Calculated properties

At the r²SCAN+rVV10 level, Mo(CO)₆ on GaN(0001) with the top Ga atoms 75% NH₂- and 25% NH₃-covered (molecular adsorption, coverage 0.95 nm⁻²) (remark: the slab has an unscreened polarization field) shows a closest nonbonded contact between adsorbate O and surface H of 2.57 Å.